Computed values

Formula	Symmetry	System	Theory	Remark	Result
intermetallic NbCo2Cu	#123	-	SevenNet-0 (machine-learned potential)	doubtful: it relaxed to a cell whose proportions differ from the given one's by over 8%	C44 38.03 GPa; Poisson's ratio (Voigt–Reuss–Hill average) 0.399; polycrystalline longitudinal sound velocity 5.186 km s⁻¹; isotropic aggregate VS 2.128 km s⁻¹; θD^el 309.0 K
zirconium germanate (ZrGeO4)	#65	(001)-plane biaxial strain: +1.5%	r²SCAN	-	total (electronic + ionic) dielectric constant 25